gaseous Nb(O)H3, name: trihydridooxoniobium / ωB97M-V//ωB97X-D3(BJ) / change in the cation's energy on relaxing from the neutral's geometry (the cation is rearranged) -3.49 eV / change in the anion's energy on relaxing from the neutral's geometry -0.36 eV